{"formula": "rearranged form of bare β-Si3N4(0001)", "case": "one impact of a neutral 25 eV C atom, incident along the normal, on a line that passes 1.78 Å from N 0.8 Å below the top and 0.46 Å from Si 1.9 Å below the top, slab at 0 K", "xc": "r2SCAN molecular dynamics", "remark": "one trajectory, not a mean", "C projectile depth at deepest penetration (from the topmost host atom, positive downward) [angstrom]": 0.89, "distance of closest approach between the projectile and any N atom [angstrom]": 1.07, "distance of closest approach between the projectile and any Si atom [angstrom]": 1.18, "highest single-atom silicon recoil energy in the target [eV]": 13.40, "highest single-atom nitrogen recoil energy in the target [eV]": 7.96}